With PBEsol, we obtain for Co substituting for Si at the coherent interface of C54 TiSi2(001) with O-terminated α-quartz SiO2(0001) (one solute atom per 0.59 nm², matched at 1:1 surface cells, rotated by 0.1°, SiO2 strained by -2.9% and -3.4%, with a the shortest axis and c the longest) (remark: not checked against measurements; an idealized interface, with no sites tried inside the SiO2) an impurity segregation energy at the most favourable site with respect to a substitutional lattice site in bulk TiSi2 (negative = exothermic) of -1.83 eV.
With PBEsol, we obtain for B substituting for Si at the coincidence interface of C54 TiSi2(001) with N-terminated wurtzite AlN(000-1) (one solute atom per 0.79 nm², matched at 4:9 surface cells, rotated by 0.1°, AlN strained by 2.5% and 1.9%, with a the shortest axis and c the longest) (remark: not checked against measurements; an idealized interface, with no sites tried inside the AlN; a lower, rearranged form isn't counted; the solute relaxes over 1 Å off that site) an impurity segregation energy at the most favourable site with respect to a substitutional lattice site in bulk TiSi2 (negative = exothermic) of -0.74 eV.
Calculations on molybdenum substituted for titanium at the (113) twin boundary in C54-structured TiSi2 (substituted atom: Ti, distance to boundary plane: 2.0 Å, area per solute: 0.72 nm², axis convention: a < b < c) with r²SCAN (remark: not checked against measurements) yield a segregation energy relative to a substitutional site in bulk TiSi2 (negative = favorable segregation) of 0.34 eV.
Calculations on P replacing Ti at the bcc Ta(110)/C54 TiSi2(001) coincidence interface (one impurity atom per 1.18 nm², supercell of 6:15 surface unit cells, 10.7° in-plane rotation, 1.6% and 0.2% strain applied to tantalum, indexed with a < b < c) with PBEsol (remark: not checked against measurements; an idealized interface, with no sites tried inside the Ta; the solute relaxes over 1 Å off that site) yield an impurity segregation energy at the most favourable site with respect to a substitutional lattice site in bulk TiSi2 (negative = exothermic) of -3.37 eV.